First-principles data

With r2SCAN, we obtain for Y2GaSn [P21/m] a N(E_F) including spin-orbit coupling of 0.65 per eV per atom.